Task: estimate the LAK on r²SCAN geometries result for an O atom (neighbours Ga at 1.87 Å (which has 3 O), In at 2.06 Å (5 O), In at 2.15 Å (6 O); 3.54 Å from the defect) at an O vacancy holding one H (charge -1; as H on metal; the missing O was bonded to 2 In, 1 Ga and 1 Zn; nearest metals Ga at 1.9 Å, Zn at 1.9 Å, In at 2.1 Å, In at 2.3 Å and In at 3.7 Å) in a-InGaZnO (In:Ga:Zn = 3:1:2) (remark: such values missed their lab check; a learned potential made the glass; metals trap two of the electrons, and in HSE06 such forms are almost never as stable as charge +1).
Answer: oxygen-17 quadrupolar coupling C_Q 5.01 MHz and asymmetry parameter of the nuclear quadrupole interaction 0.37

Task: estimate the harmonic transition-state theory on r²SCAN+rVV10//rev-vdW-DF2 result for MoCl₂* → MoCl* + Cl* on Mo(110) (remark: the same calculation in rev-vdW-DF2 missed its lab check on barriers).
Answer: log10 of the forward rate coefficient in s⁻¹ at 200 °C 9.1, log10 of the forward rate coefficient in s⁻¹ at 300 °C 9.8, log10 of the forward rate coefficient in s⁻¹ at 400 °C 10.2 and log10 of the backward rate constant in site⁻¹ s⁻¹ at 300 °C and unit coverages 9.6

Q: What does detailed balance with unit sticking on rev-vdW-DF2 give for a cyclo[CH(SiI₃)CHCHCHCH] adsorbate on PtSi(011) with Si termination (axes b < a < c) (remark: this method missed its lab check on binding energies)?
A: The log₁₀ of the desorption rate coefficient in s⁻¹ at 200 °C is -4.2, the log₁₀ of the desorption rate coefficient in s⁻¹ at 300 °C is 0.0 and the log₁₀ of the desorption rate coefficient in s⁻¹ at 400 °C is 2.9.

Task: estimate the unimolecular rate theory on ωB97M(2)//PBE0-D3(BJ) result for gaseous Ni(CH2CHCH2)Cp (10 Pa in N₂ diluent (100 Pa)) (remark: the same calculation in ωB97M-V missed its lab check on main-group rates; the fastest channel needs a change of spin, so may be far slower).
Answer: log10 of the upper limit to the total single-step unimolecular decomposition rate in s⁻¹ at 100 °C -34.5, log10 of the upper limit to the total single-step unimolecular decomposition rate in s⁻¹ at 200 °C -23.1, log10 of the upper limit to the total single-step unimolecular decomposition rate in s⁻¹ at 300 °C -15.6, log10 of the upper limit to the total single-step unimolecular decomposition rate in s⁻¹ at 400 °C -10.4 and temperature at which the upper bound on the total single-step unimolecular decomposition rate constant reaches 0.01 s⁻¹ 660 °C

Task: estimate the ωB97X-D3(BJ) result for the gas-phase reaction WCl5 + SiF(OH)(OSiH3)2 → W(OSiF(OSiH3)2)Cl4 + HCl (second reactant: a molecular model of a silanol beside a fluoride; surface modeled: silica).
Answer: d(W–O) of the new bond in the first product 1.80 Å, W–O Mayer bond order in the first product (new bond) 1.24, Hirshfeld charge of W in the first product 0.61 e, interatomic distance R(H-Cl) of the newly created bond in the second product 1.28 Å and Mayer bond order between the newly bonded H and Cl atoms in the second product 0.99

Task: estimate the TASK result for interstitial H near Si₃N₄ on polar GaN faces (0.0 Å into the amorphous Si3N4 from interface 2, the N face, (000-1), of GaN against Si3N4, bonded to 1 N at charge +1, bonded to 1 N at charge -1) (remark: one site in one model; shallow levels aren't counted; the defect moves or rebonds away from this site; the H stays a proton, with its electrons on the stack's own atoms).
Answer: lowest-energy charge state with the Fermi level at the GaN valence band edge 1 e and q (EF at GaN CBM) -1 e

Task: estimate the CCSD(T)//ωB97X-D3(BJ) result for the gas-phase dissociative electron attachment e⁻ + RuCp(CO) → Ru(CO) + Cp⁻ (remark: not checked against measurements; some of this molecule's thresholds have a large triples correction).
Answer: thermodynamic energy threshold E_thr at 0 K 2.02 eV

Task: estimate the HSE06-D3(BJ)//r²SCAN+rVV10 result for MoOF4 adsorbed on methylated amorphous SiO₂ with 2.8 × 10¹⁴ Si-CH₃/cm² and 1.4 × 10¹⁴ OH/cm² (SiOCH model) (in-plane cell area 1.45 nm²) (remark: not checked against measurements; one patch of a glass that a learned potential made; the slab may have a lower form).
Answer: molecular ΔE_ads (negative for binding) -0.87 eV

Task: estimate the HSE result for Si on Zr's site in HfZrO4 (P-1) (an ordered alloy) (remark: the carriers may be the host's own; a charge may not be stable; the host's gap may be too narrow).
Answer: ε(+4/+2) − Ev 0.63 eV, Ec − ε(+4/+2) 4.82 eV, ε(+2/0) − Ev 1.23 eV and Ec − ε(+2/0) 4.22 eV

Task: estimate the r²SCAN result for a Zn atom (bonded to 4 O; 3.55 Å from the defect) at interstitial H (charge -1; as a hydroxyl; nearest metals Zn at 2.4 Å, Zn at 2.5 Å, In at 2.5 Å, In at 2.6 Å and In at 2.7 Å) in amorphous In-Zn-O with In:Zn = 1:1 (remark: such values missed their lab check; a learned potential made the glass; it may ionize in a larger cell; metals trap two of the electrons, and in HSE06 such forms are almost never as stable as charge +1; includes a lasting rearrangement of the glass).
Answer: ⁶⁷Zn quadrupole coupling C_Q (eQV_zz/h) 25.2 MHz and asymmetry parameter of the nuclear quadrupole interaction 0.46

Q: What does PBEsol on rescaled r²SCAN geometries give for a freestanding 1.9-nm-thick (110)-oriented thin film of cubic ruthenium aluminide (RuAl) (No. 221) (9-atomic-layer slab, ordered F adsorption on the top side at a coverage of 7.9 × 10¹⁴ atoms/cm²) (remark: this method missed its lab check on elements' work functions)?
A: The average work function of the top and bottom surfaces is 4.95 eV.

Task: estimate the harmonic transition-state theory on r²SCAN+rVV10//rev-vdW-DF2 result for CH₃CH(CH₃)NCCHNC(CH)CH₃* dissociation to CH₃CH(CH₃)NCCHNC(C)CH₃* + H* on the CoAl(110) surface exposing both Al and Co (remark: the same calculation in rev-vdW-DF2 missed its lab check on barriers; the slab's lower magnetic state isn't used).
Answer: log10 of the backward rate constant in site⁻¹ s⁻¹ at 300 °C and unit coverages 5.4

Task: estimate the ωB97M-V//ωB97X-D3(BJ) result for the gas-phase dissociation VOF3⁺ → VOF2 + F⁺ (remark: not checked against measurements).
Answer: dissociation energy D_0 9.17 eV

Q: What does RPBE//rev-vdW-DF2 give for CCHCHCO adsorbed on Ir(211) (remark: the same calculation in rev-vdW-DF2 missed its lab check)?
A: The E_form (ref. CH₄(g), H₂O(g), H₂(g)) is 5.02 eV.

Task: estimate the transition-state theory on HSE06-D3(BJ)//r²SCAN+rVV10 result for the reaction Mo(CO)6 → Mo(CO)5* + CO at a full inhibitor layer of HCOOH (bound by HCOOH + OH* → CHO2* + H2O; 4.5 per nm²), less one molecule per cell, on amorphous Al2O3 with 7.2 OH per nm² (1.11 nm² cell, gas at 10 Pa) (remark: not checked against measurements; one patch of a glass that a learned potential made; the slab has a lower form; with estimated vibrations).
Answer: log10 of the forward rate constant from the adsorbed state (s⁻¹) at 250 °C -0.9

Task: estimate the r²SCAN result for an In atom (bonded to 6 O; 3.41 Å from the defect) at an O vacancy holding one H (charge +1; as H on metal; the missing O was bonded to 2 Ga and 1 Zn; nearest metals Ga at 1.9 Å, Zn at 2.4 Å, Ga at 2.9 Å, Ga at 3.0 Å and In at 3.5 Å) in InGaZnO₄ in the amorphous state (remark: such values missed their lab check, which had only other elements; a learned potential made the glass).
Answer: indium-115 quadrupolar coupling C_Q 129 MHz and asymmetry parameter of the nuclear quadrupole interaction 0.81

Task: estimate the HSE06 on r²SCAN geometries result for an O atom (bonded to 3 In and 1 Zn; 3.20 Å from the defect) at an O vacancy (charge +2; the missing O was bonded to 2 In and 1 Zn; nearest metals Zn at 2.2 Å, In at 2.3 Å, In at 2.7 Å, Zn at 3.2 Å and In at 3.3 Å) in a-InGaZnO (In:Ga:Zn = 5:1:3) (remark: such values missed their lab check; a learned potential made the glass).
Answer: oxygen-17 quadrupolar coupling C_Q 2.47 MHz

Q: What does B3LYP-D4/C-PCM with no outer waters give for [TeO₂(OH)₄]²⁻ in aqueous solution (six-coordinate octahedral, total spin 0)?
A: The O–H bond length for the most positively charged H is 0.972 Å, the zero-point vibrational energy is 150.8 kJ mol⁻¹ and the number of atoms coordinated to Te is 6.

Task: estimate the a collision-limit estimate on PBE0-D3(BJ) result for the gas-phase reaction In(thd) → In + thd (thd: 2,2,6,6-tetramethyl-3,5-heptanedionato) (remark: not checked against measurements; spin-orbit coupling is treated only roughly).
Answer: log10 of the upper limit to the high-pressure-limit rate constant (s⁻¹) at 200 °C -23.5, log10 of the upper limit to the high-pressure-limit rate constant (s⁻¹) at 300 °C -16.3 and log10 of the upper limit to the high-pressure-limit rate constant (s⁻¹) at 400 °C -11.2

Task: estimate the HSE result for interstitial Mo in monoclinic HfO2 (P21/c) (net spin 2 μB at charge +2 and 1 μB at charge +1, in a metastable form at charge +1) (remark: such energies were too low in their lab check).
Answer: Eem for electron capture at q = +2 (vertical, if radiative) 1.28 eV and E_abs for electron photoemission to the conduction band from q = +1 (vertical) 3.06 eV

Task: estimate the r²SCAN result for near-interface V_O for SiO₂ on the polar c-plane faces of 4H-SiC (3.1 Å into the amorphous SiO2 from interface 1, the Si face, (0001), of 4H-SiC against SiO2, total charge 0, reaction: Si-Si + H2O → Si-OH + H-Si) (remark: one path at one site in one model; not checked against measurements).
Answer: ΔE_rxn -0.89 eV

Task: estimate the harmonic transition-state theory on optB88-vdW//rev-vdW-DF2 result for the reaction Co(CH2CHCH2)(CO)* → Co(CH2CHCH2)* + CO* on Co/Si-terminated CoSi(100) (remark: the same calculation in rev-vdW-DF2 missed its lab check on barriers).
Answer: log10 of the forward rate coefficient in s⁻¹ at 200 °C 10.1, log10 of the forward rate coefficient in s⁻¹ at 300 °C 10.8, log10 of the forward rate coefficient in s⁻¹ at 400 °C 11.2 and log10 of the backward rate constant in site⁻¹ s⁻¹ at 300 °C and unit coverages 8.6

Task: estimate the RPBE//r²SCAN+rVV10 result for the reaction SiH2(g) → SiH2* (addition to dangling bonds; the Si atom bridges the two sites) at neighbouring atoms of two dimers in one row (bare Si and bare Si) on clean Si(001)-2×1 (2.36 nm² cell) (remark: not checked against measurements; a state with two lone dangling bonds may have a lower, spin-polarized form; a structure isn't fully relaxed).
Answer: product energy referenced to the separated reactants -2.77 eV

Task: estimate the r²SCAN result for an In atom (with a share of the trapped electrons; neighbours O at 2.17, 2.30, 2.33, 2.36 and 2.43 Å; nearest metal Ga at 2.76 Å; 2.96 Å from the defect) at interstitial H (charge -1; as a hydroxyl; nearest metals Zn at 2.5 Å, Ga at 2.8 Å, In at 2.8 Å, In at 3.0 Å and In at 3.0 Å) in a-InGaZnO (In:Ga:Zn = 2:1:1) (remark: a learned potential made the glass; it may ionize in a larger cell; metals trap two of the electrons, and in HSE06 such forms are almost never as stable as charge +1).
Answer: defect-induced increase in the s-electron population of the atom's sphere 0.08

Q: What does HSE06 ΔSCF on r²SCAN+rVV10 geometries give for an O atom (bonded to H and O, and to Al of the surface) of intact adsorbed H2O2 on pristine AlN(101̄0) (surface coverage 1.08 nm⁻²) (remark: its lab check passed, but had no case like this; at best metastable, as a reacted form is lower; less sure, as electrons probably drifted into a level that the hole pulls down)?
A: The EB(O 1s) (adsorbate-free surface E_vac = 0, calibrated to one experimental line) is 539.95 eV.

Task: estimate the scalar-relativistic CCSD(T) result for an isolated neutral Rb–Tl atom pair (lowest-energy electronic solution found, vs. two non-interacting atoms) (remark: not checked against measurements).
Answer: interatomic potential at 1 Å 270.5 eV

Task: estimate the r²SCAN-D4/SMD//B3LYP-D4 with no outer waters result for the aqueous conversion of [Mn(OH)4(H2O)2]⁻ (octahedral, quintet) to [Mn(OH)4]⁻ (square planar, quintet) (any H2O consumed or released counted as liquid water) (remark: not checked against measurements; a structure keeps a stray imaginary mode).
Answer: ΔG°(25 °C) -4.8 kJ mol⁻¹

Q: What does r²SCAN+rVV10 give for one H2 molecule in a-C:H with a hydrogen content of 36 at.% (simulation cell C₉₆H₅₄) (static structure, most stable location in one simulation box, center-to-nearest-atom distance in undisturbed glass: 2.39 Å, shortest H···H contact: 2.29 Å) (remark: the glass is a bond-switching model)?
A: The highest harmonic frequency of the guest (host atoms fixed) is 4360 cm^-1, the 2nd highest harmonic frequency of the guest (host atoms fixed) is 450 cm^-1, the 3rd highest harmonic normal-mode frequency of the gas species with the glass network fixed is 280 cm^-1, the harmonic wavenumber ν̃ of the 4th highest guest mode in a rigid glass matrix is 220 cm^-1, the harmonic wavenumber ν̃ of the 5th highest guest mode in a rigid glass matrix is 190 cm^-1 and the harmonic wavenumber ν̃ of the 6th highest guest mode in a rigid glass matrix is 150 cm^-1.

Task: estimate the r²SCAN-D4//ωB97X-D3(BJ) result for the product complex of the gas-phase silylation Mo((CH3)3CN)2(N(CH3)2)2 + SiH4 → Mo((CH3)3CN)2(N(CH3)2)(SiH3) + HN(CH3)2 (multiplicity: singlet) (remark: not checked against measurements).
Answer: H_rel (298 K, separated reactants as zero) 2.5 kJ mol⁻¹

Q: What does PBEsol + Boltzmann transport with a constant relaxation time give for Pd5TlSe (P4/mmm) (r2SCAN structure) (remark: the same calculation in r2SCAN missed its lab check on Hall coefficients for a constant mean free path)?
A: The normal Hall coefficient at 295 K (low field along a, negative for n-type conduction) is 0.845 ×10⁻¹⁰ m³/C, the low-field ordinary Hall coefficient RH at 295 K for B ∥ c is -4.09 ×10⁻¹⁰ m³/C and the directional mean of the ordinary Hall coefficient for ωcτ ≪ 1 at 295 K (RH < 0 for electrons) is -0.800 ×10⁻¹⁰ m³/C.

Task: estimate the HSE06 on r²SCAN+rVV10 geometries result for antipolar HfO₂ (orthorhombic, Pbca, No. 61) with site occupancies of 12.5% Sc (cation) and 6.25% F (anion) (fully relaxed, single Hf₂₈Sc₄O₆₀F₄ SQS) (remark: not checked against measurements).
Answer: ΔE relative to the polar Pca2_1 phase -9.3 meV per formula unit

Q: What does LAK on r²SCAN geometries give for an In atom (neighbours O at 2.01, 2.06, 2.19, 2.20 and 2.40 Å; nearest metal In at 3.17 Å; 3.94 Å from the defect) at an O vacancy holding two H (charge +1; as one H on metal and a hydroxyl; the missing O was bonded to 2 In and 1 Ga; nearest metals Ga at 1.9 Å, In at 2.4 Å, In at 2.5 Å, Zn at 3.2 Å and Zn at 3.7 Å) in a-InGaZnO (In:Ga:Zn = 5:1:6) (remark: not checked against measurements; a learned potential made the glass; the isotropic part lacks core polarization; this form is never the stable one in HSE06)?
A: The ¹¹⁵In isotropic hyperfine coupling constant is 65.6 MHz, the ¹¹⁵In A-tensor principal value (smallest by absolute value) is 63.6 MHz, the principal ¹¹⁵In hyperfine coupling constant of intermediate magnitude is 64.2 MHz and the principal hyperfine parameter Aii of ¹¹⁵In (largest in magnitude) is 69.1 MHz.